First-principles data

crystal; method; B/G ratio; P-wave velocity V_P [km s⁻¹]; v_t [km s⁻¹]; average speed of sound [km s⁻¹]; Debye temperature [K]; theoretical minimum κ_L [W m-1 K-1]
double perovskite Sr2CrTaO6; r²SCAN+U; 1.58; 7.03; 4.12; 4.56; 589; 1.6